formula & space group & system & theory & result \\
\hline
Au1 Cs2 F6 Na1 & I4/mmm & O replacing F (6-fold site), 1/18 substitution & DFT (PBEsol) & net spin moment of the cell 1 μB; largest spin moment on one atom 0.590 μB \\
Sn3 Ti5 & P63/mcm & Ge replacing Sn, 1/12 substitution & vdW-DF2 & density of states within about 0.4 eV of the Fermi level 0.954 states/eV per atom \\